Simulation summary

Task: estimate the transition-state theory on PBE0-D3(BJ) on r²SCAN+rVV10 geometries result for one Ar atom in amorphous Hf2Si2O5N2 (remark: not checked against measurements; a learned potential made the glass; uncertain by an order of magnitude or more; a real film may be far more permeable; in some cells what the saddle joins is unconfirmed, or the top is approximate, as no saddle converged).
Answer: log10 of the permeability in mol/(m s Pa) (dilute gas, 25 °C, median over 5 cells) -74.2, log10 of the permeability in mol/(m s Pa) (dilute gas, 200 °C, median over 5 cells) -52.1, log10 of the permeability in mol/(m s Pa) (dilute gas, 400 °C, median over 5 cells) -40.9 and log10 of the permeability in mol/(m s Pa) (dilute gas, 900 °C, median over 5 cells) -29.6

Q: What does HSE06 on r²SCAN geometries give for an In atom (bonded to 5 O and 1 H; to 6 O without the defect; 2.27 Å from the defect) at an O vacancy holding one H (charge -1; as H on metal; the missing O was bonded to 2 In and 2 Ga; nearest metals Ga at 1.8 Å, In at 2.4 Å, Ga at 2.5 Å, In at 3.1 Å and In at 3.3 Å) in a-InGaZnO (In:Ga:Zn = 2:3:1) (remark: such values missed their lab check, which had only other elements; a learned potential made the glass; it may ionize in a larger cell; metals trap two of the electrons, and in HSE06 such forms are almost never as stable as charge +1)?
A: The quadrupole coupling C_Q of ¹¹⁵In is 132 MHz.

Task: estimate the PBEsol with a finer k-mesh on r²SCAN+rVV10 geometries result for an orthorhombic (Pca2_1) Hf<sub>0.5</sub>Zr<sub>0.5</sub>O<sub>2</sub>(001) ferroelectric capacitor with W(110) electrodes at zero bias (8 cation planes, ordered alloy, bcc W strained to the film, abrupt single-domain model, polarization relative to cubic fluorite, pointing from bottom to top, one extra O atom between cation planes 4 and 5 from the bottom, one per 79 Å², neutral cell) (remark: not checked against measurements).
Answer: formation energy of the added O (relative to O2 at 0 K, uncorrected) 1.29 eV

Task: estimate the r2SCAN meta-GGA result for an O atom (bonded to 1 Ga and 2 Zn; 3.66 Å from the defect) at an O vacancy (charge +2; the missing O was bonded to 1 Ga and 3 Zn; nearest metals Ga at 2.1 Å, Zn at 2.2 Å, Zn at 2.3 Å, Zn at 2.4 Å and Zn at 3.7 Å) in amorphous oxide of Ga and Zn in the atomic ratio 1:1 (remark: such values missed their lab check; a learned potential made the glass).
Answer: quadrupole coupling C_Q of ¹⁷O 5.71 MHz and field-gradient asymmetry η 0.51

Task: estimate the r2SCAN meta-GGA result for an O atom (bonded to 2 Ga and 1 Zn at 1.82 to 2.01 Å) (the higher in coupling of 2 such) in amorphous Ga-Zn oxide (Ga:Zn = 2:1) (defect-free, quenched sample 7) (remark: such values missed their lab check; a learned potential made the glass).
Answer: quadrupole coupling C_Q of ¹⁷O 5.08 MHz and field-gradient asymmetry η 0.86

Q: What does r²SCAN+rVV10 give for the reaction O-W(NtBu)2(NMe2)* + H → O-W(NtBu)2(NMeCH2)* + H2 (hydrogen abstraction by a radical; following O-H* + W(NtBu)2(NMe2)2 → O-W(NtBu)2(NMe2)* + HNMe2; the grafted W is bonded to one O of the surface) on α-cristobalite SiO<sub>2</sub>(101) surface with 4.9 single silanol groups/nm² (calculated in a cell of 1.63 square nanometers) (remark: charges from the smooth valence density)?
A: The Bader charge of the reacting C atom at the transition state is 0.36 e.

Task: estimate the HSE06 on r²SCAN geometries result for a Zn atom (bonded to 5 O; to 4 O without the defect; 2.34 Å from the defect) at interstitial H (charge +1; as a hydroxyl; nearest metals Zn at 2.3 Å, Zn at 2.5 Å, In at 2.7 Å, In at 2.7 Å and In at 2.7 Å) in amorphous In-Zn oxide (In:Zn = 1:2) (remark: such values missed their lab check; a learned potential made the glass).
Answer: quadrupole coupling C_Q of ⁶⁷Zn -24.3 MHz

Q: What does GGA-PBEsol give for GaN (wurtzite), Zn content 12.5% and Ge content 12.5% of cation sites (stress-free, Ga<sub>36</sub>Zn<sub>6</sub>Ge<sub>6</sub>N<sub>48</sub> SQS supercell, one configuration, monodomain) (remark: not checked against measurements)?
A: The piezoelectric constant e33 is 0.69 C/m², the piezoelectric constant e31 is -0.42 C/m², the piezoelectric constant e15 is -0.28 C/m² and the piezoelectric constant e31,f of a clamped film is -0.60 C/m².